DFT results

vdW-DF2 gives the (11-20) surface of layered LiRhO2 (space group R-3m) (4.6 Å film) (remark: doubtful: it includes the strain energy of another functional's geometry) a surface formation energy of 2.01 J/m².

PBEsol predicts that a Mn_Pd× center (site 1 of 5) in MgMnPd₁₄ (space group P4/mmm, no. 123) (32-atom simulation cell, with respect to the elemental phases) has a formation energy E_f of -0.59 eV.

r²SCAN predicts that a Vac_Rh× center (site 2 of 4) in Ir₃Rh₅ (space group Pmm2, no. 25) (in the rhodium-rich limit, using a cell of 32 atoms) has a formation energy E_f of 1.77 eV.

HSE06 gives Sn₂GeTe₃Se (space group Cm, no. 8) a theoretical band-gap energy of 0.00 eV.

B3PW91 gives Sr4SnPbS6 (space group C2) (remark: doubtful: it includes the strain energy of another functional's geometry) a mixing energy relative to Sr₂SnS₃ and Sr₂PbS₃ in the C2/c structure of 0.064 meV atom⁻¹.

PBEsol gives Pd11SiIn4 (space group C2) (far pair) (remark: doubtful) a pair interaction energy E_int (negative values indicate attraction) of -0.264 eV.

optB86b-vdW gives Ba₂Mg₄AgAuSi₂ (space group Amm2, no. 38) a density of states within about 0.4 eV of the Fermi energy of 0.435 states/eV per atom.

HSE06 gives a (110) film of Mg4AgIn5 (about 9 Å thick, with Sn for the outermost In) a density of states within about 0.2 eV of the Fermi energy of 0.299 states/eV per atom.

HSE12+SOC predicts that the (110) surface of MgYPt2 (space group P4/mmm) (4.9 Å film) has a theoretical band-gap energy of 0.00 eV.

LDA gives Mg₅RhHg (space group C2/m, no. 12) a density of states within about 0.4 eV of the Fermi energy of 0.421 states/eV per atom.

r²SCAN predicts that a Vac_Y× center (site 1 of 2) in ordered YSc₁.₅In₀.₅N₃ (space group Pmm2, no. 25) (supercell of 24 atoms) (remark: doubtful: the moment doesn't fit the electron count, so bands are partly filled on this k-mesh) has a total spin moment m_s of the cell of 2.746 Bohr magnetons and a maximum local spin moment of 0.330 Bohr magnetons.

HSE06 predicts that Hf₃Ni₄Ge₂Si₂ (space group Immm, no. 71) has a ΔE_f of -0.83 eV atom⁻¹.

MS2 gives D024 TiPt3 (space group P63/mmc) a density of states within about 0.4 eV of the Fermi energy of 0.507 states/eV per atom.

BEEF-vdW predicts that an In_Ga center (site 2 of 3) in Sr₂AgGa₄Ge₃ (space group C222, no. 21) (substituted fraction x = 1/12) has a density of states within about 0.4 eV of the Fermi energy of 0.326 states/eV per atom.

PET-OMat-S (machine-learned potential) predicts that the (11-20) surface of CoCu2Al3 (space group P3m1) (6.8 Å film) has a surface formation energy of 1.42 J/m².

SevenNet-l3i5 (machine-learned potential) gives a Pb_Sn× center in Pb₂CdSnSe₄ (space group R3̄m, no. 166) (32-atom simulation cell, with respect to the elemental phases) a formation energy E_f of -0.25 eV.

WC predicts that ordered Sn₀.₁₂₅Ge₀.₂₅Si₀.₆₂₅ (space group P4̄2m, no. 111) (remark: doubtful: the gap is so narrow that the bands may be crossed or inverted) has a theoretical band-gap energy of 0.07 eV.

r²SCAN+D3(BJ) predicts that a two-dimensional crystal of ordered In₀.₈₇₅Ga₀.₁₂₅Se (space group R3m, no. 160) (1 ML) (remark: doubtful) has an EA of 4.22 eV.

PBEsol gives a neutral Ge vacancy (site 2 of 2) in Si4C3Ge (space group Pm) (32-atom cell) a density of states within about 0.4 eV of the Fermi energy of 0.138 states/eV per atom.

HSE06 predicts that an Au_Ni center (next to 3 Sb) in ordered LaNiSb₀.₅P₀.₅ (space group P6̄m2, no. 187) (substituted fraction x = 1/8) has a density of states within about 0.4 eV of the Fermi energy of 0.422 states/eV per atom.

r²SCAN predicts that a N_O center (next to 1 Mo, 1 Ti and 1 V) in V₂TiMoO₈ (space group Immm, no. 71) (substituted fraction x = 1/24) has a lattice parameter a of 5.873 Å, a b-axis lattice constant of 6.479 Å, a unit cell dimension c of 6.569 Å, a mean dopant–neighbour distance over the 3 closest atoms of 1.963 Å and a per-atom volume change ΔV/V_0 of 0.622 %.

PBEsol predicts that Pb₂CdS₃ (space group Imm2, no. 44) has a theoretical widest band gap in the vicinity of the Fermi level of 0.292 eV and a theoretical HOMO-LUMO gap of 0.292 eV.

r²SCAN+rVV10 predicts that ordered Mo₀.₂₅W₀.₇₅O₂F₂ (space group Imm2, no. 44) (remark: doubtful) has an electron effective mass of 0.82 m_e.

r²SCAN gives a Ge_As center in SrAuAs (space group P6₃/mmc, no. 194) (substituted fraction x = 1/8) a lattice parameter a of 4.466 Å, a unit cell dimension c of 8.646 Å, a mean dopant–neighbour distance over the 3 closest atoms of 2.515 Å and a per-atom volume change ΔV/V_0 of 0.438 %.